DD-RSH-CAM run on zinc-blende InP (space group F-43m), interstitial Cr (remark: further charges may be stable) finished: transition level above valence band (+2/+1) = 0.35 eV, transition level below conduction band (+2/+1) = 1.11 eV
HSE06 hybrid DFT run on tetragonal AgCu₂PSe₄ (space group I4̄2m, tetragonal), selenium-site arsenic finished: transition level above valence band (0/-1) = 0.58 eV, transition level below conduction band (0/-1) = 0.67 eV
DD-RSH-CAM run on BiSiSe3 (space group R-3), interstitial H finished: transition level above valence band (+1/-1) = 0.69 eV, transition level below conduction band (+1/-1) = 0.70 eV
DD-RSH-CAM run on diamond cubic Si, substitutional cadmium dopant finished: transition level above valence band (+1/0) = 0.28 eV, transition level below conduction band (+1/0) = 0.80 eV, transition level above valence band (0/-1) = 0.59 eV, transition level below conduction band (0/-1) = 0.50 eV, transition level above valence band (-1/-2) = 1.07 eV, transition level below conduction band (-1/-2) = 0.01 eV; vs observed: Si (Fd-3m): defect level above the valence band = 0.5 eV (for Cd, acceptor, substitutional, activation energy), defect level below the conduction band = 0.45 eV (for Cd, acceptor), defect level above the valence band = 0.55 eV (for Cd, double acceptor, singly charged level), defect level below the conduction band = 0.45 eV (for Cd, double acceptor, (-/--), substitutional)
DD-RSH-CAM run on LaCuSe2 (space group P21/c), La on Cu's site finished: transition level above valence band (+2/+1) = 1.51 eV, transition level below conduction band (+2/+1) = 0.40 eV
HSE06 hybrid DFT run on α-BaZn₂As₂ (space group Pnma, orthorhombic), zinc-site iron, 4c site (0.1, 0.25, 0.05) finished: transition level above valence band (0/-1) = 0.69 eV, transition level below conduction band (0/-1) = 0.09 eV
HSE06 hybrid DFT run on monoclinic Cu₂CdSiSe₃S (space group Cm, monoclinic), selenium-site nitrogen, Wyck. 4b, frac. coords. 0.13 0.22 0.75 (remark: further charges may be stable) finished: transition level above valence band (0/-1) = 0.33 eV, transition level below conduction band (0/-1) = 1.35 eV
HSE06 hybrid DFT run on tetragonal CuGa₂AsS₂ (space group I4̄m2, tetragonal), arsenic monovacancy finished: transition level above valence band (+1/-1) = 0.37 eV, transition level below conduction band (+1/-1) = 0.79 eV
HSE06 hybrid DFT run on orthorhombic ZnAs (space group Pbca, orthorhombic), arsenic-site sulfur finished: transition level above valence band (+1/-1) = 0.62 eV, transition level below conduction band (+1/-1) = 0.28 eV
r²SCAN with HSE06 band edges run on RbHfF5 (space group Cmce), Sc on Hf's site finished: transition level above valence band (+1/0) = 0.87 eV
r²SCAN with HSE06 band edges run on 3C-SiC (space group F-43m), P on Si's site (remark: further charges may be stable) finished: transition level above valence band (+1/0) = 2.19 eV; vs observed: SiC (6H, P63mc): defect level below the conduction band = 0.135 eV (for P, donor)
r²SCAN with HSE06 band edges run on PrBO3 (space group Pnma), interstitial B (remark: further charges may be stable; 4f levels left out) finished: transition level above valence band (+3/+1) = 3.69 eV, transition level below conduction band (+3/+1) = 2.66 eV
r²SCAN with HSE06 band edges run on double perovskite Sr₂InTaO₆, strontium monovacancy finished: transition level above valence band (+2/+1) = 0.67 eV
HSE06 hybrid DFT run on stannite Ag₂CdGeSe₄, selenium-site nitrogen finished: transition level above valence band (0/-1) = 0.27 eV, transition level below conduction band (0/-1) = 0.61 eV
DD-RSH-CAM run on orthorhombic Ba₂ZnSb₂ (space group Ibam, orthorhombic), antimony monovacancy (remark: further charges may be stable) finished: transition level above valence band (+2/+1) = 0.07 eV, transition level below conduction band (+2/+1) = 0.80 eV, transition level above valence band (+1/0) = 0.84 eV, transition level below conduction band (+1/0) = 0.03 eV
r²SCAN with HSE06 band edges run on rhombohedral BaSiF₆ (space group R3̄m, rhombohedral), silicon-site chromium finished: transition level above valence band (+2/+1) = 0.26 eV
r²SCAN with HSE06 band edges run on monoclinic SrNb₂O₆, oxygen-site chlorine, atomic position 4e: 0.25, 0.14, 0.37 (remark: further charges may be stable) finished: transition level above valence band (+1/0) = 4.21 eV, transition level below conduction band (+1/0) = 0.32 eV
DD-RSH-CAM run on PtS2 (space group R-3m), interstitial Li (remark: further charges may be stable) finished: transition level above valence band (+1/0) = 1.92 eV, transition level below conduction band (+1/0) = 0.23 eV
r²SCAN+rVV10 with HSE06 band edges run on monoclinic BiSe₂ (space group C2/m, monoclinic), bismuth monovacancy (remark: further charges may be stable) finished: transition level above valence band (+1/-1) = 0.59 eV, transition level below conduction band (+1/-1) = 0.20 eV
r²SCAN with HSE06 band edges run on hexagonal Sr₃Ta₆Si₄O₂₆ (space group P6̄2m, hexagonal), silicon monovacancy finished: transition level above valence band (+4/+3) = 0.73 eV, transition level below conduction band (+4/+3) = 3.98 eV
HSE06 hybrid DFT run on LaAs2 (space group P21/c), S on As's site, site 4e at 0.46 0.15 0.67 (remark: further charges may be stable) finished: transition level above valence band (+1/-1) = 0.13 eV, transition level below conduction band (+1/-1) = 0.27 eV
DD-RSH-CAM run on rhombohedral K₃Ag₃As₂ (space group R3̄m, rhombohedral), arsenic monovacancy finished: transition level above valence band (+1/0) = 1.77 eV, transition level below conduction band (+1/0) = 0.28 eV
DD-RSH-CAM run on rhombohedral ScSbSe₃ (space group R3m, rhombohedral), antimony-site tellurium finished: transition level above valence band (+1/-3) = 0.29 eV, transition level below conduction band (+1/-3) = 0.97 eV
HSE06 hybrid DFT run on tetragonal Ca₄GeP₄ (space group P4₂/nmc, tetragonal), germanium monovacancy (remark: further charges may be stable) finished: transition level above valence band (+2/0) = 0.68 eV, transition level below conduction band (+2/0) = 0.12 eV
r²SCAN with HSE06 band edges run on trigonal Ba₅Ta₄O₁₅ (space group P3̄m1, trigonal), barium interstitial finished: transition level above valence band (+2/+1) = 4.49 eV, transition level below conduction band (+2/+1) = 0.04 eV
PBE0 run on rhombohedral LaAlO₃, magnesium–vacancy complex (Mg_{Al}–V_{O}) (remark: a level of Mg_Al–v_O may be missing) finished: transition level above valence band (+2/+1) = 0.50 eV, transition level above valence band (+1/0) = 4.03 eV, transition level above valence band (0/-1) = 4.52 eV
DD-RSH-CAM run on triclinic Tl₂(IO₃)₃ (space group P1̄, triclinic), oxygen-site chlorine, crystallographic site 2i, (x, y, z) = (0.41, 0.2, 0.41) finished: transition level above valence band (+1/-1) = 2.61 eV, transition level below conduction band (+1/-1) = 1.24 eV
HSE06 hybrid DFT run on δ-BiB₃O₆, boron interstitial (remark: further charges may be stable) finished: transition level above valence band (+3/+1) = 3.04 eV, transition level below conduction band (+3/+1) = 2.33 eV, transition level above valence band (+1/0) = 4.70 eV, transition level below conduction band (+1/0) = 0.68 eV, transition level above valence band (0/-1) = 5.35 eV, transition level below conduction band (0/-1) = 0.02 eV
HSE06 hybrid DFT run on Ag2BeSnSe4 (space group I-4), Sb on Sn's site finished: transition level above valence band (+1/0) = 0.90 eV, transition level below conduction band (+1/0) = 0.53 eV, transition level above valence band (0/-1) = 1.33 eV, transition level below conduction band (0/-1) = 0.10 eV
DD-RSH-CAM run on ZnSiSb2 (space group I-42d), Si on Zn's site (remark: further charges may be stable) finished: transition level above valence band (+2/0) = 0.59 eV, transition level below conduction band (+2/0) = 0.50 eV
HSE06 hybrid DFT run on orthorhombic SrTeSe₃ (space group Pnma, orthorhombic), tellurium monovacancy finished: transition level above valence band (+2/0) = 0.13 eV, transition level below conduction band (+2/0) = 0.21 eV
HSE06 hybrid DFT run on trigonal PbAs₂O₆ (space group P3̄1m, trigonal), arsenic-site molybdenum finished: transition level above valence band (0/-1) = 2.76 eV, transition level below conduction band (0/-1) = 1.10 eV